First-principles data

| Crystal | Case | Functional | Remark | Result |
|---|---|---|---|---|
| 2H-WSe$_{2}$:Zr (P63/mmc, [Zr] = 6.7×10²⁰ cm⁻³, 4.17% of W sites) | bulk layered structure, periodically repeated neutral impurities, r2SCAN+rVV10 lattice of the pure host, spin-orbit coupling not included | LAK on r2SCAN+rVV10 geometries | not checked against measurements | VBM energy of the doped crystal relative to the pristine VBM, after alignment at the host cores 0.141 eV; unfolded spectral weight of the valence band maximum 86 %; Zr contribution to the valence band maximum 4.3 %; change in CBM energy due to doping, with the host atom cores as reference 0.047 eV; conduction-band-edge spectral weight after doping 96 %; Zr contribution to the conduction band minimum 0.5 % |
| otherwise H-covered 4H-SiC(0001) with bilayer steps | reaction H(g) + NH2* → NH* + H2(g) (abstraction by a radical) at a surface C atom at a step's edge, a neighbouring C bears H, 2.62 nm² cell | transition-state theory on HSE06-D3(BJ)//r2SCAN+rVV10 | r2SCAN+rVV10 missed its lab check on barriers | log10 of the reaction rate per free site in s⁻¹ from the gas at 1 Torr and 1100 °C 4.9; log10 of the reaction rate per free site in s⁻¹ from the gas at 1 Torr and 1350 °C 5.0; log10 of the reaction rate per free site in s⁻¹ from the gas at 1 Torr and 1600 °C 5.0 |
| clean monoclinic HfO$_{2}$(001) | ordered monolayer of the phosphonic acid C11H26NO3P (R-PO(OH)2 → RPO3H* + H*, R = 11-aminoundecyl, H* on a surface anion), surface density 3.79 molecules per nm², 1 in each cell | rev-vdW-DF2 | not checked against measurements; the surface may rebuild to a lower form | energy change per molecule on reaction of the gas with the uncoated surface (negative if energy is released) -4.36 eV; ΔE$_{rxn}$ per unit area (vs uncoated surface + gas, negative if exothermic) -16.5 eV/nm² |
| formation of [MoO$_{3}$(C$_{6}$H$_{5}$O$_{3}$)(OH)]²⁻ from [MoO$_{4}$]²⁻ and C$_{6}$H$_{6}$O$_{3}$ in aqueous solution | ligand, in any protonation state: maltolate | ωB97M-V/SMD//B3LYP-D4 with no outer waters | not checked against measurements, and ωB97M-V/SMD's mean absolute error on binding constants is 9.3 log units | base-10 logarithm of the equilibrium constant at 25 °C -6.5; standard Gibbs energy of reaction (Δ$_{r}$G°) at 25 °C 37.0 kJ mol⁻¹ |
| hydroxylated α-cristobalite SiO$_{2}$(101) (single silanols, 4.9 OH/nm²) | reaction O-H* + Ta(OEt)5 → O-Ta(OEt)4* + EtOH (first ligand exchange), 1.63 nm² supercell | r2SCAN+rVV10 | - | d_Ta–O (newly formed bond, final state) 1.99 Å |
| sapphire (Al$_{2}$O$_{3}$) | pair made of Hf on the Al site and Zr on the Al site, charge -1, spin 1/2, about C1 symmetry, nucleus: Al with 6 O at 1.82 to 1.99 Å, 3.23 Å from the atom with the most spin | PBEsol on HSE06 geometries | - | e²qQ/h of ²⁷Al -4.25 MHz; Voronoi atomic spin population ρ 0.008 electrons |
| (111) SrF$_{2}$ surface | reaction Sr* + 2 F* + Hdmae(g) → Sr vacancy + SrF(dmae)(g) + HF(g) (dmae = 2-dimethylaminoethoxide) at a top Sr atom (originally bonded to 7 F), 1.29 nm² surface cell | rev-vdW-DF2//r2SCAN+rVV10 | r2SCAN+rVV10 missed its lab check on which materials etch | overall reaction energy per removed atom 6.51 eV |
| reaction MoCp(CO)* → Mo(Cp)* + CO* on Mo(111) | - | harmonic transition-state theory on optB88-vdW//rev-vdW-DF2 | the same calculation in rev-vdW-DF2 missed its lab check on barriers; an adsorbate's ring lies on the surface, and has nearly left its metal | log10(k$_{f}$/s⁻¹) at 200 °C 11.8; log10(k$_{f}$/s⁻¹) at 300 °C 12.1; log10(k$_{f}$/s⁻¹) at 400 °C 12.2 |